First-principles data

| Formula | Symmetry | Method | Modulus of elasticity in shear [GPa] | Young's modulus [GPa] |
|---|---|---|---|---|
| CaRhAl | Pbcm, orthorhombic | DFT (r2SCAN) | 31 | 83 |
| Y3Ni3Sb4 | I-43d, cubic | r²SCAN+rVV10 | 38 | 99 |
| VCrB2 | Amm2, orthorhombic | DFT (r2SCAN) | 237 | 564 |
| Li3Ni4Cu | Pmna, orthorhombic | DFT (r2SCAN) | 50 | 130 |
| MnPd3Ge2 | Pmc21, orthorhombic | DFT (r2SCAN) | 42 | 114 |
| rock-salt ScAs | Fm-3m | DFT (PBEsol) | 57 | 143 |
| Ru2VSi | Fm-3m | DFT (r2SCAN) | 149 | 379 |
| ScCoGa3 | Pnma, orthorhombic | DFT (r2SCAN) | 51 | 131 |